Computed values

Compound, Space group, Case, Method, CBM depth below vacuum [eV], experiment
(010)-oriented Mg3ZnCd2Te6 surface, #8, thickness t = 20.4 Å, r2SCAN, 3.63, -
(11-20)-oriented GaAlAsSb surface, #156, thickness t = 6.3 Å, r2SCAN, 4.56, -
(11-20)-oriented Li2Zn2PAs surface, #160, thickness t = 4.1 Å, PBE, 2.61, -
(111)-oriented alpha-lithium oxide surface, -, thickness t = 13.2 Å, MS2, 0.84, -
ZnTe, F-43m, "(110) surface, 6.5 Å film", PBEsol, 3.56, "ZnTe (zincblende, F-43m): electron affinity 3.53 eV"
In4GaAs2Sb3, R3m, "(11-20) surface, 4.5 Å film", revPBE+D3(BJ), 3.65, -
Ga5P2As3, Imm2, "(100) surface, 3.9 Å film", PBEsol, 3.73, -
(11-20)-oriented InGaAlAs3 surface, #156, thickness t = 4.2 Å, PBEsol+D3, 3.72, -
(001)-oriented SnZnSi2O6 surface, #15, thickness t = 7.7 Å, r2SCAN, 3.20, -
(100)-oriented LaTeF surface, #129, thickness t = 10.6 Å, LDA, 3.37, -
In2SeS, #11, "free-standing 2D crystal, 1-layer slab", HSE06@PBE, 3.45, -
ThOS (thorium oxysulfide), #129, "(100) facet, thickness t = 5.9 Å", PBEsol, 2.96, -